Compound  Space group  System  Method  Remark  E<sub>f</sub> [eV atom⁻¹]
SnSeTe  P2<sub>1</sub>/m  -  RPA@r2SCAN  -  -0.23
Mn<sub>2</sub>AlZn  P4/mmm  -  hybrid DFT (HSE06)  doubtful  -0.09
Zn<sub>4</sub>GeTeSe<sub>4</sub>  I4/m  -  DFT (PBEsol)  -  -0.33
Mg<sub>3</sub>CdHgSeTe<sub>4</sub>  Cm  -  GAM  -  -0.39
PbMg<sub>2</sub>Se<sub>3</sub>  P2<sub>1</sub>/m  -  PET-OMat-S (machine-learned potential)  -  -0.97
Ag<sub>7</sub>AuAl<sub>2</sub>Sb  Cm  -  hybrid DFT (HSE06)  doubtful: it includes the strain energy of another functional's geometry  -0.05
Mg<sub>2</sub>RuFeO<sub>6</sub>  R3  R3 configuration, 77% heteroatomic pairs  DFT (r2SCAN)  doubtful  -2.03
Ca<sub>2</sub>NF  Fd-3m  -  DFT (PBEsol)  -  -2.13